[r²SCAN] Hf3Os3GeSb2 (space group P-62m), (11-21) face: E_surf = 1.4 J/m^2
[r²SCAN] BaNpO4 (space group Pbcm), (101) surface: E_surf = 0.8 J/m^2
[r²SCAN] Sr2YAg5S6 (space group C2/m), (10-1) face (remark: perhaps lowered by a distortion): E_surf = 0.6 J/m^2
[r²SCAN+rVV10] C2H6N4S2 (space group C2/c), (11-1) face: E_surf = 0.2 J/m^2